W₃O₇(PO₄) in P2₁2₁2₁
functional: r2SCAN
magnetic moment per atom: 0.00 μB per atom